Calculated properties

We ran DFT (r2SCAN) on Pd9PtBi2 in P4/mmm and found that its Pd 4d orbital occupancy per atom is 9.3, its barycentre of the filled part of the Pd 4d band referenced to the Fermi energy is -2.54 eV, its Pt 5d orbital occupancy per atom is 9.0, its barycentre of the filled part of the Pt 5d band referenced to the Fermi energy is -2.40 eV, its Bi 6s orbital occupancy per atom is 1.7 and its barycentre of the filled part of the Bi 6s band referenced to the Fermi energy is -11.28 eV.
When CaZnPBr in R-3m is calculated with r2SCAN+rVV10, the Zn 3d orbital occupancy per atom is 10, the mean energy of the filled zinc 3d states measured from the valence band edge is -7.02 eV, the P 3p orbital occupancy per atom is 4.8, the mean energy of the filled phosphorus 3p states measured from the valence band edge is -2.50 eV, the Br 4p orbital occupancy per atom is 5.7 and the mean energy of the filled bromine 4p states measured from the valence band edge is -3.21 eV.
We ran DFT (r2SCAN) on Y2ScAl in Imm2 and found that its Y 4d orbital occupancy per atom is 2.1, its barycentre of the filled part of the Y 4d band referenced to the Fermi energy is -1.20 eV, its Sc 3d orbital occupancy per atom is 1.7, its barycentre of the filled part of the Sc 3d band referenced to the Fermi energy is -0.94 eV, its Al 3p orbital occupancy per atom is 2.5 and its barycentre of the filled part of the Al 3p band referenced to the Fermi energy is -1.84 eV.
When Sc2HfPd5 in Pbam is calculated with DFT (r2SCAN), the Sc 3d orbital occupancy per atom is 1.7, the barycentre of the filled part of the Sc 3d band referenced to the Fermi energy is -2.76 eV, the Hf 5d orbital occupancy per atom is 2.8, the barycentre of the filled part of the Hf 5d band referenced to the Fermi energy is -3.02 eV, the Pd 4d orbital occupancy per atom is 9.3 and the barycentre of the filled part of the Pd 4d band referenced to the Fermi energy is -3.61 eV.
We ran DFT (r2SCAN) on Sc4SiSeS2 in P2/m and found that its S 3p orbital occupancy per atom is 4.8 and its barycentre of the filled part of the S 3p band referenced to the Fermi energy is -5.30 eV.
When Ti3Mo3Sb2 in R32 is calculated with DFT (r2SCAN), the Sb 5p orbital occupancy per atom is 3.5 and the barycentre of the filled part of the Sb 5p band referenced to the Fermi energy is -4.40 eV.
We ran r2SCAN+rVV10 on KLiInI3 in P21/m and found that its K 3p orbital occupancy per atom is 6.0, its mean energy of the filled potassium 3p states measured from the valence band edge is -13.57 eV, its In 5s orbital occupancy per atom is 1.9, its mean energy of the filled indium 5s states measured from the valence band edge is -2.58 eV, its In 5p orbital occupancy per atom is 1.0 and its I 5p orbital occupancy per atom is 5.5.
When La6CoRh2Pt in R3 is calculated with DFT (r2SCAN), the Rh 4d orbital occupancy per atom is 8.3, the barycentre of the filled part of the Rh 4d band referenced to the Fermi energy is -2.71 eV, the Pt 5d orbital occupancy per atom is 8.9 and the barycentre of the filled part of the Pt 5d band referenced to the Fermi energy is -3.84 eV.
When La3MgIn2 in P4/mmm is calculated with DFT (r2SCAN), the La 5d orbital occupancy per atom is 2.3, the barycentre of the filled part of the La 5d band referenced to the Fermi energy is -1.39 eV, the La 4f orbital occupancy per atom is 0.1, the barycentre of the filled part of the La 4f band referenced to the Fermi energy is -0.77 eV, the In 5s orbital occupancy per atom is 1.2 and the barycentre of the filled part of the In 5s band referenced to the Fermi energy is -5.29 eV.
We ran DFT (r2SCAN) on CoRh3Ir12 in P4/mmm and found that its Co 3d orbital occupancy per atom is 7.6, its barycentre of the filled part of the Co 3d band referenced to the Fermi energy is -2.88 eV, its Rh 4d orbital occupancy per atom is 8.1, its barycentre of the filled part of the Rh 4d band referenced to the Fermi energy is -3.62 eV, its Ir 5d orbital occupancy per atom is 7.8 and its barycentre of the filled part of the Ir 5d band referenced to the Fermi energy is -3.80 eV.
We ran DFT (r2SCAN) on RhCuAuIn in Pmmm and found that its In 5s orbital occupancy per atom is 1.2, its barycentre of the filled part of the In 5s band referenced to the Fermi energy is -6.47 eV, its In 5p orbital occupancy per atom is 2.2 and its barycentre of the filled part of the In 5p band referenced to the Fermi energy is -4.24 eV.
We ran r2SCAN+rVV10 on CsAgHgTe2 in C2/m and found that its Cs 5p orbital occupancy per atom is 6.0, its mean energy of the filled cesium 5p states measured from the valence band edge is -9.15 eV, its Ag 4d orbital occupancy per atom is 9.9, its mean energy of the filled silver 4d states measured from the valence band edge is -4.16 eV, its Hg 5d orbital occupancy per atom is 10 and its mean energy of the filled mercury 5d states measured from the valence band edge is -7.30 eV.